Computed values

wurtzite AlP in P63mc, (10-10) surface, 6.7 Å film | DFT (PBEsol) | conduction band minimum below the vacuum level: 4.04 eV